KYCuO3 (Imm2) by PET-OMAD-S (machine-learned potential) → volume 13.1 Å³ per atom